[r2SCAN+rVV10] amorphous Al2O3 surface bearing 7.2 OH groups per nm², MoCl5 adsorbed on a full inhibitor layer of iodoethane (bound by EtI + H* → C2H5* + HI; 4.5 per nm²), 1.11 nm² periodic slab model (remark: one patch of a glass that a learned potential made; the slab has a lower form): shortest distance from the molecule's Cl to the surface's H = 1.94 Å, shortest distance from the molecule's Mo to the surface's O = 2.04 Å, height of the precursor's Mo above the undisturbed layer's top heavy atom = -0.8 Å, net Bader charge of the adsorbed molecule = -0.33 e
[r2SCAN+rVV10] amorphous SiO2 surface bearing 4.1 OH groups per nm², trichloro(cyclopentadienyl)hafnium adsorbed on a full inhibitor layer of acetic acid (bound by AcOH + OH* → C2H3O2* + H2O; 3.4 per nm²), less one molecule per cell,, 1.45 nm² periodic slab model (remark: one patch of a glass that a learned potential made; the slab has a lower form): shortest distance from the molecule's Cl to the surface's H = 2.30 Å, shortest distance from the molecule's Hf to an inhibitor's O = 2.23 Å, height of the precursor's Hf above the undisturbed layer's top heavy atom = 0.6 Å, net Bader charge of the adsorbed molecule = -0.02 e